Relaxed structures from a DFT study of a Si vacancy near the interface of HfO2/SiO2 on Si(110)

They can include metastable forms and reference structures, such as a clean host or a free molecule. Learned potentials proposed many of the starting structures, and made any amorphous part.

A periodic cell (H8Hf68O260Si243, charge +1, net moment 1 μB), relaxed in HSE06:
579
Lattice="10.8885 11.549 0 -10.8885 11.549 0 -0.6497 0.8591 35.8661" pbc="T T T"
Si 2.344 5.837 0.208
Si -8.171 9.635 0.177
Si -8.353 13.671 0.208
Si 2.395 17.332 0.199
Si -2.828 5.938 0.346
Si -4.179 7.903 0.275
Si 1.134 7.899 0.347
Si 6.616 7.854 0.255
Si 2.535 9.836 0.256
Si 7.778 9.903 0.344
Si -3.009 9.998 0.309
Si -2.889 17.487 0.346
Si 1.158 19.369 0.31
Si -4.134 15.47 0.36
Si 1.019 3.899 0.496
Si -4.429 11.894 0.481
Si -2.806 13.548 0.521
Si 2.626 13.649 0.492
Si 1.106 15.42 0.54
Si 6.901 15.403 0.521
Si 1.234 11.751 0.563
Si 6.509 11.85 0.614
Si 8.253 13.405 0.81
Si 3.859 5.923 2.102
Si 3.916 17.464 2.096
Si -5.61 7.865 2.188
Si 5.246 7.854 2.194
Si -7.032 9.768 2.228
Si 3.849 9.763 2.243
Si -7.103 13.648 2.25
Si -5.642 15.545 2.212
Si -1.694 21.266 2.241
Si -1.54 5.91 2.322
Si -0.195 7.881 2.309
Si -1.595 9.819 2.256
Si -5.763 11.735 2.349
Si 5.351 15.571 2.318
Si -1.585 17.481 2.306
Si -0.212 19.426 2.26
Si -0.137 11.678 2.448
Si 5.142 11.714 2.447
Si -1.479 13.594 2.42
Si 3.915 13.695 2.424
Si -0.223 15.554 2.434
Si -0.202 3.945 2.476
Si -1.161 1.796 2.698
Si -8.601 9.943 4.023
Si -10.089 11.977 3.975
Si 2.551 6.004 4.133
Si 2.547 17.537 4.101
Si -2.91 5.969 4.224
Si 6.558 7.848 4.163
Si -4.309 7.868 4.157
Si 1.149 7.898 4.229
Si -2.947 9.794 4.186
Si 2.531 9.788 4.215
Si 7.934 9.765 4.207
Si -4.314 11.716 4.207
Si -2.957 13.639 4.238
Si -8.464 13.699 4.176
Si -4.313 15.568 4.173
Si 6.671 15.572 4.246
Si -2.95 17.496 4.206
Si 1.127 19.449 4.173
Si 1.186 4.119 4.315
Si 1.21 11.724 4.313
Si 6.613 11.706 4.27
Si 8.01 13.607 4.304
Si 2.501 13.7 4.287
Si 1.163 15.631 4.299
Si -5.734 7.933 6.028
Si -7.133 9.877 5.989
Si 3.868 5.967 6.1
Si 5.232 7.873 6.104
Si -1.588 9.804 6.127
Si 3.896 9.8 6.136
Si -5.692 11.737 6.098
Si 10.622 11.759 6.069
Si -7.05 13.654 6.078
Si -5.682 15.579 6.086
Si 5.257 15.591 6.13
Si -1.592 17.511 6.128
Si 3.873 17.514 6.07
Si -0.214 19.426 6.116
Si -1.588 21.346 6.123
Si -0.216 4.057 6.218
Si -1.574 5.98 6.151
Si -0.203 7.89 6.154
Si -0.22 11.73 6.154
Si 5.238 11.734 6.161
Si -1.577 13.664 6.161
Si 3.895 13.673 6.167
Si -0.218 15.601 6.206
Si -1.596 2.133 6.257
Si -9.726 11.74 7.936
Si -2.983 6.003 8.024
Si -4.382 7.915 7.977
Si 6.564 7.88 8.025
Si -8.377 9.821 8
Si -2.982 9.807 8.037
Si 7.925 9.802 8.049
Si -4.331 11.743 8.023
Si 1.176 11.736 8.021
Si -8.378 13.672 8.022
Si -4.321 15.58 8.019
Si -2.962 17.513 8.027
Si 2.53 17.501 8.042
Si 1.173 19.437 8.02
Si 1.157 4.048 8.131
Si 2.526 5.959 8.063
Si 1.179 7.9 8.058
Si 2.535 9.816 8.064
Si 6.582 11.746 8.077
Si -2.953 13.666 8.079
Si 2.525 13.671 8.075
Si 1.159 15.588 8.125
Si 6.574 15.608 8.072
Si 7.925 13.687 8.154
Si 10.645 11.729 9.804
Si -1.543 6.005 9.885
Si -5.704 7.886 9.925
Si 5.2 7.881 9.944
Si -1.598 9.812 9.949
Si -5.683 11.747 9.941
Si -0.247 11.722 9.853
Si -1.528 17.532 9.883
Si -0.19 19.454 9.932
Si -1.579 21.36 9.947
Si -1.532 2.121 10.025
Si 3.866 5.928 10.021
Si -0.195 7.915 9.956
Si -7.043 9.824 9.975
Si 3.86 9.819 10.027
Si 5.214 11.746 9.982
Si -7.056 13.679 9.976
Si -1.545 13.661 9.992
Si 3.841 13.681 10.025
Si -5.639 15.568 9.969
Si 5.244 15.58 10.005
Si 3.854 17.48 10.017
Si -0.222 4.077 10.055
Si -0.215 15.608 10.053
Si -9.815 11.73 11.697
Si 1.068 11.725 11.738
Si -2.854 6 11.784
Si -4.242 7.877 11.754
Si 6.663 7.875 11.763
Si -4.282 11.762 11.818
Si 6.623 11.764 11.848
Si -8.571 13.717 11.814
Si -4.088 15.564 11.767
Si 6.806 15.571 11.789
Si -2.851 17.537 11.774
Si 1.187 19.409 11.844
Si 1.189 7.859 11.863
Si -8.425 9.838 11.919
Si -2.913 9.822 11.911
Si 7.992 9.822 11.911
Si 2.317 13.71 11.85
Si 2.499 5.937 11.977
Si 2.463 9.835 11.955
Si -2.841 13.598 11.957
Si 8.055 13.605 11.978
Si 2.489 17.485 11.973
Si 0.98 4.071 12.107
Si 0.976 15.611 12.109
Si -5.565 15.643 13.497
Si 5.325 15.648 13.511
Si -5.793 11.972 13.576
Si 5.105 11.974 13.597
Si -7.102 13.887 13.568
Si 3.793 13.887 13.593
Si -5.555 8.004 13.659
Si 5.345 8.006 13.661
Si -6.849 9.911 13.704
Si 4.047 9.913 13.719
Si -0.186 11.707 13.684
Si -0.174 23.267 13.658
Si -1.657 5.991 13.787
Si 4.032 6.003 13.786
Si -0.131 7.78 13.769
Si -1.454 9.684 13.812
Si -1.659 17.537 13.779
Si 4.023 17.55 13.784
Si -0.132 19.326 13.753
Si -1.438 21.241 13.806
Si -1.708 1.899 14.094
Si -0.488 3.99 14.133
Si -1.72 13.442 14.088
Si -0.497 15.535 14.131
O -9.699 11.885 14.627
O 1.173 11.861 14.656
H -5.053 12.198 14.818
H -2.647 6.196 14.881
O -4.591 8.344 14.945
O 6.312 8.354 14.941
H 5.818 12.204 14.854
H -2.649 17.753 14.87
O -7.64 14.33 15.097
O 3.26 14.329 15.123
O 0.776 7.806 15.171
O -2.191 9.327 15.25
O -5.295 15.491 15.161
O 5.596 15.509 15.177
O 0.779 19.336 15.154
O -2.179 20.898 15.243
O 3.48 5.469 15.276
O -7.101 9.679 15.329
O 3.81 9.685 15.344
O 3.47 17.021 15.276
O -2.679 13.013 15.384
O 8.222 13.02 15.39
O 0.204 4.229 15.639
O 0.201 15.769 15.634
Si -6.812 15.57 15.819
Si 4.078 15.582 15.833
Si -3.66 9.226 15.92
Si 7.241 9.238 15.915
O -4.072 10.787 16.114
O 6.825 10.797 16.122
Si -9.663 11.537 16.193
Si 1.215 11.533 16.224
O 0.4 21.702 16.308
O 0.387 10.153 16.371
Si 0.871 20.171 16.523
Si 0.876 8.622 16.552
Si -3.29 12.126 16.621
Si 7.606 12.137 16.625
Si -7.495 9.889 16.86
Si 3.403 9.896 16.87
O -8.222 11.338 16.881
O 2.665 11.339 16.894
O -10.394 12.685 17.001
O 0.497 12.698 17.015
Si -0.153 4.492 17.183
O 2.372 8.672 17.166
Si -0.152 16.048 17.175
O 2.358 20.218 17.159
O -3.732 8.482 17.338
O 7.169 8.486 17.326
O -1.507 16.927 17.346
O -1.508 5.37 17.361
O -6.863 15.451 17.409
O 4.033 15.472 17.422
O -4.362 12.965 17.522
O 6.538 12.982 17.528
O -2.112 11.648 17.628
O 8.783 11.658 17.632
O -0.114 19.608 17.645
O -0.086 8.027 17.675
O -0.47 3.154 18.024
O 1.037 5.249 17.979
O -0.47 14.719 18.031
O 1.039 16.813 17.963
O -6.418 9.894 18.067
O 4.485 9.909 18.072
Si 0.481 1.918 18.387
Si 0.482 13.485 18.398
O -3.847 17.44 18.63
Si -2.25 5.749 18.721
O -3.839 5.886 18.662
Si -2.26 17.304 18.7
O -8.952 13.849 19
O 1.936 13.874 19.01
Si -4.368 13.357 19.1
Si 6.526 13.369 19.107
O -1.911 7.327 19.17
Hf -4.028 7.941 19.176
Si -0.413 8.004 19.234
O -1.918 18.879 19.155
Hf -4.038 19.491 19.158
Si -0.424 19.566 19.205
O -3.591 14.729 19.328
Hf -7.24 15.259 19.33
Hf 3.655 15.28 19.343
O 7.314 14.731 19.353
Hf -1.755 11.145 19.483
Hf 9.12 11.148 19.486
O -0.1 1.009 19.633
Si 1.239 5.538 19.582
Si -6.668 9.489 19.637
Si 4.215 9.496 19.636
O -0.099 12.57 19.638
Si 1.244 17.111 19.564
O -6.104 7.919 19.678
O 4.775 7.926 19.664
O -5.874 13.604 19.747
O 2.826 5.564 19.807
O 7.707 9.64 19.847
O 5.022 13.621 19.753
O 2.829 17.126 19.799
O -3.16 9.633 19.865
O 0.595 18.561 19.937
O 0.585 6.98 19.973
O -0.507 9.444 19.966
O -3.606 12.179 19.961
O 7.274 12.18 19.966
O -0.525 20.996 19.956
O -1.889 4.987 20.103
O -8.151 9.796 20.146
O 2.729 9.809 20.129
O -1.908 16.543 20.085
O 0.576 4.365 20.468
O 0.566 15.961 20.464
O -5.878 16.33 20.495
O 5.021 16.342 20.517
Hf -3.888 4.559 20.744
O -5.643 10.162 20.684
O 5.225 10.162 20.704
Hf -3.901 16.105 20.718
O -4.179 6.73 21.03
O -4.195 18.269 20.999
Hf -9.276 13.005 21.067
Hf 1.625 13.017 21.068
O -7.888 14.488 21.12
O 3.008 14.507 21.129
Hf 4.491 6.648 21.401
Hf 4.514 18.206 21.431
O -1.845 11.298 21.527
O 9.031 11.291 21.534
Hf -3.965 10.767 21.576
Hf 6.912 10.763 21.574
O -7.716 12.027 21.801
O 3.192 12.04 21.787
Hf -0.779 4.634 21.93
Hf -0.789 16.252 21.92
O 3.099 7.977 22.023
O -10.169 11.192 22
O 0.734 11.212 21.991
Hf -6.291 13.645 21.963
Hf 4.607 13.659 21.966
O 3.112 19.524 22.049
O -1.329 7.482 22.124
Hf 2.502 10.008 22.14
O -4.495 14.613 22.057
O 6.406 14.623 22.088
O -1.335 18.98 22.084
Hf -0.885 9.457 22.237
Hf -8.397 9.995 22.153
Hf -0.896 20.973 22.216
O -2.784 5.039 22.531
O -2.817 16.585 22.528
O -3.104 20.744 22.535
O -3.102 9.223 22.589
O -5.218 12.004 22.627
O 5.693 12.027 22.639
O -1.441 2.859 22.717
O -1.416 14.459 22.691
O 1.013 2.152 22.825
O 3.402 5.588 22.785
Hf -3.133 7.132 22.825
O 1.04 13.708 22.83
O 3.424 17.133 22.799
Hf -3.155 18.681 22.795
O 0.965 8.802 22.95
O 0.95 20.323 22.941
O 0.522 5.558 22.979
O 0.54 17.11 22.995
O -5.265 7.395 23.126
O 5.609 7.4 23.086
Hf -0.733 12.448 23.245
Hf 10.145 12.412 23.259
Hf 1.787 6.989 23.442
Hf 1.802 18.528 23.461
O 3.825 10.043 23.745
O -7.122 14.445 23.707
O 3.794 14.443 23.719
Hf -3.292 14.476 23.736
O -7.089 10.02 23.775
Hf 7.589 14.452 23.79
O -1.093 10.512 23.901
O -2.631 12.562 23.89
O -1.124 22.001 23.894
O 8.266 12.525 23.965
O -4.897 16.257 24.447
O 6.016 16.23 24.474
Hf -6.865 16.385 24.509
Hf 4.048 16.392 24.53
Hf -5.997 8.492 24.637
Hf 4.896 8.504 24.597
O 6.329 10.131 24.65
Hf -5.9 11.683 24.577
Hf 5.015 11.688 24.584
O -4.595 10.126 24.657
Hf -8.972 13.842 24.73
Hf 1.944 13.845 24.733
O -2.545 6.714 24.776
O 3.341 7.134 24.825
O -4.815 13.428 24.812
O -2.535 18.359 24.755
O 6.088 13.431 24.866
O 3.352 18.645 24.854
O -10.667 12.668 25.027
O 0.228 12.708 25.017
O 2.1 4.274 25.265
O -7.734 12.345 25.259
O 3.176 12.34 25.272
O 2.129 15.828 25.263
O 0.692 6.8 25.361
Hf -2.598 10.533 25.43
O 0.701 18.367 25.379
Hf 8.323 10.56 25.466
O -2.916 15.097 25.632
O -2.903 3.519 25.683
Hf -3.725 5.437 26.043
O -5.002 7.087 26.029
O -1.192 9.197 26.003
Hf -3.711 17.029 25.99
O -5.007 18.654 25.987
Hf -1.08 7.324 26.132
Hf -1.06 18.942 26.129
O -1.075 20.846 26.112
O -1.961 12.017 26.479
O 8.929 12.043 26.541
O 3.906 5.425 26.629
O -6.374 9.22 26.611
O 4.514 9.249 26.563
O -5.638 11.801 26.644
O 5.288 11.814 26.649
Hf -4.408 13.926 26.737
O 3.947 16.943 26.671
Hf 1.77 5.688 26.789
Hf 6.52 13.864 26.815
Hf 1.795 17.215 26.794
O -9.275 13.607 26.891
O 1.648 13.612 26.891
O -3.519 9.864 27.11
O 7.401 9.855 27.125
Hf -10.951 12.072 27.103
Hf -0.067 12.075 27.052
O -6.445 14.128 27.207
O 4.491 14.083 27.308
O -2.262 17.705 27.303
O -2.284 6.134 27.357
Hf 4.458 7.356 27.427
O -9.119 10.847 27.36
O 1.758 10.843 27.382
Hf -7.609 12.372 27.407
Hf 3.281 12.359 27.425
O -4.625 15.856 27.387
Hf -6.413 7.335 27.482
O 6.289 15.8 27.466
O 0.166 4.685 27.591
O 2.449 7.553 27.581
O 0.188 16.233 27.572
O 2.463 19.073 27.599
Hf -5.176 10.215 27.924
Hf 5.714 10.215 27.893
O -0.11 7.423 27.997
O -0.117 18.994 28.001
Hf 1.148 20.596 28.245
Hf 1.142 9.049 28.272
Hf -6.457 15.777 28.392
O 2.488 4.597 28.472
O -0.47 10.454 28.499
O 6.996 13.063 28.549
O -4.001 13.185 28.494
O -0.385 13.317 28.479
Hf 4.444 15.747 28.463
O 2.501 16.102 28.475
O -0.361 1.758 28.554
Hf 1.078 3.081 28.688
Hf 1.08 14.599 28.706
O -0.35 22.075 28.68
O 5.285 8.537 28.913
Hf -1.095 5.681 28.994
O -5.599 8.537 28.982
O 4.317 11.437 29.023
O -6.574 11.48 29.031
Hf -1.085 17.237 28.959
O -5.947 17.649 29.001
O 4.925 17.634 29.072
O -8.216 13.43 29.277
O 2.665 13.384 29.289
O -2.797 11.3 29.693
O -2.589 16.168 29.703
O -2.573 4.591 29.752
Si -1.332 10.651 29.867
O 8.297 11.324 29.955
Si -3.521 12.721 29.951
O 1.822 20.487 30.029
O 1.801 8.971 30.064
Si 7.427 12.679 30.051
O 0.236 15.905 30.125
Si -1.123 22.252 30.097
O 0.239 4.302 30.184
O -6.131 14.886 30.273
O -1.617 9.195 30.41
O 4.724 14.853 30.376
Hf 5.414 7.284 30.592
Hf 4.158 12.693 30.597
Hf -6.732 12.76 30.577
O -2.492 13.749 30.622
O -1.161 18.302 30.624
O -1.17 6.748 30.663
Hf -5.557 7.27 30.679
O -1.331 20.798 30.675
O 8.375 13.756 30.776
O -3.608 19.31 30.838
O -0.412 11.498 30.884
O 6.083 12.43 30.906
O -4.816 12.496 30.887
O -3.68 7.594 31.007
Si -2.672 3.776 31.129
Si -2.652 15.301 31.052
Si -2.116 7.914 31.226
Si -2.057 19.481 31.229
O -0.168 23.069 31.165
O 4.047 8.422 31.391
O -6.911 8.449 31.501
Si 2.455 8.527 31.49
Si 2.38 20.09 31.496
O 0.461 13.877 31.645
Si 0.102 15.461 31.692
Si -5.611 15.636 31.665
O -5.946 17.185 31.671
O 4.833 17.17 31.74
Si 0.103 3.957 31.771
Si 5.229 15.629 31.766
O 0.542 2.385 31.905
O 1.844 7.094 31.932
O -4.027 15.466 31.865
O 6.832 15.535 31.917
O 1.756 18.682 31.973
Si -0.184 12.463 32.14
O -1.446 15.652 32.098
O -1.45 4.124 32.164
O 3.345 11.824 32.159
O -7.578 11.871 32.152
Si -10.954 12.535 32.381
O 1.857 21.232 32.535
O 2.037 9.563 32.64
O 1.171 16.224 32.631
O 1.15 4.741 32.702
O -6.384 14.664 32.739
O -1.966 8.298 32.791
O -2.058 19.683 32.833
O -1.576 12.657 32.936
O 4.52 14.687 32.9
O 0.904 11.825 33.133
Si 1.322 6.276 33.205
Si -8.43 11.012 33.182
Si 2.322 11.062 33.152
O 9.466 12.646 33.208
Si 1.3 17.745 33.194
O -9.809 12.006 33.588
O -0.154 6.686 33.678
O -0.184 18.097 33.69
Si -1.329 7.68 34.114
Si -1.333 19.12 34.128
Si -6.46 14.655 34.365
O 2.281 6.468 34.514
Si -1.928 12.682 34.504
Si 4.481 14.582 34.524
O 2.282 17.947 34.487
O -7.854 10.648 34.652
O 2.76 10.925 34.721
Si 8.93 12.527 34.721
O -8.009 14.797 34.789
O -2.445 6.846 34.932
H 5.064 8.637 34.934
H -5.704 8.675 34.935
O 8.006 11.217 34.864
O -2.726 11.314 34.883
O -2.763 14.013 34.922
O -5.651 15.967 34.859
O -0.678 8.846 35.03
O -5.904 13.252 34.971
O 2.94 14.631 35.014
O -2.418 18.332 35.013
O -0.616 20.323 34.958
O 5.138 13.197 35.059
O 5.344 15.846 35.066
O 8.276 13.924 35.177
H -0.628 4.67 35.263
O -0.526 12.789 35.255
H -0.464 16.093 35.253
Si -9.953 12.411 35.452
O -0.652 23.87 35.674
